Simulation summary

As measured, VSi2 (P6222) has a work function of 3.2 eV (298 K). r²SCAN+rVV10//rev-vdW-DF2 predicts that VSi₂(112̄0) surface (P6₂22) (outer planes as cut: VSi2/V2Si2/Si2/VSi2 at depths of 0.0/1.1/1.2/2.3 Å) (remark: not checked against measurements) has a work function of 4.5 eV.
PBEsol gives the (2 1 1̄) face of WSi₂ (C11b structure, unreconstructed, vicinal to (110), lowest-energy edge termination in PBEsol at midway chemical potentials, whose least coordinated atom is Si with 5 neighbours, stoichiometric) (remark: not checked against measurements) a work function of 4.6 eV.